InGaZnO4 (amorphous, low density, 5.53 g/cm³), O vacancy (charge +1; the missing O was bonded to 2 In, 1 Ga and 1 Zn; nearest metals Ga at 1.7 Å, Zn at 2.0 Å, In at 2.5 Å, In at 2.9 Å and Ga at 3.2 Å) by HSE06 on r2SCAN geometries (remark: not checked against measurements; a learned potential made the glass; this form is never the stable one in HSE06) → standard deviation of the full EPR spectrum due to In, Ga and H hyperfine splittings 58.3 mT, RMS field spread σB of the whole In, Ga and H EPR hyperfine pattern about its center of gravity (largest single-nucleus contribution excluded) 15.1 mT, spin delocalization (participation ratio, fraction of the ~170-atom cell) 0.043
non-crystalline Ga-Zn oxide of metal composition Ga:Zn = 1:2, O vacancy (charge +1; the missing O was bonded to 2 Ga and 2 Zn; nearest metals Zn at 1.7 Å, Ga at 1.8 Å, Ga at 2.2 Å, Zn at 2.9 Å and Ga at 3.6 Å) by HSE06 on r2SCAN geometries (remark: not checked against measurements; a learned potential made the glass; this form is never the stable one in HSE06) → standard deviation of the full EPR spectrum due to In, Ga and H hyperfine splittings 44.5 mT, RMS field spread σB of the whole In, Ga and H EPR hyperfine pattern about its center of gravity (largest single-nucleus contribution excluded) 1.7 mT, spin delocalization (participation ratio, fraction of the ~160-atom cell) 0.050
amorphous phase of In-Ga-Zn-O with 1:3:2 cation stoichiometry, O vacancy holding one H (charge 0; as H on metal; the missing O was bonded to 2 Ga and 1 Zn; nearest metals Ga at 1.8 Å, Ga at 1.9 Å, Zn at 2.6 Å, Ga at 3.5 Å and Zn at 3.6 Å) by r2SCAN meta-GGA (remark: not checked against measurements; a learned potential made the glass; this form is never the stable one in HSE06) → standard deviation of the full EPR spectrum due to In, Ga and H hyperfine splittings 49.4 mT, RMS field spread σB of the whole In, Ga and H EPR hyperfine pattern about its center of gravity (largest single-nucleus contribution excluded) 34.8 mT, spin delocalization (participation ratio, fraction of the ~170-atom cell) 0.050
amorphous phase of In-Ga-Zn-O with 2:1:3 cation stoichiometry, interstitial H (charge 0; with a neutral H atom or a hole on O) by r2SCAN meta-GGA (remark: not checked against measurements; a learned potential made the glass; such forms are almost never the stable ones; most sites ionize in HSE06) → total In, Ga and H hyperfine broadening of the ESR signal (1σ), average of 4 sites 13.9 mT, rms width of the whole ESR spectrum from In, Ga and H hyperfine splittings (smallest of 4 sites) 8.4 mT, standard deviation σ of the entire electron paramagnetic resonance spectrum due to indium, gallium and hydrogen hyperfine splittings, largest of 4 sites 18.2 mT, 1σ dispersion across 4 sites of the root-mean-square width of the complete electron paramagnetic resonance spectrum from In, Ga and H hyperfine couplings 4.5 mT